Computed values

* SrPt2Zn3 in C2/m: PET-OMat-S (machine-learned potential) lowest Γ-point phonon frequency excluding acoustic modes (imaginary reported as negative) 41.58 1/cm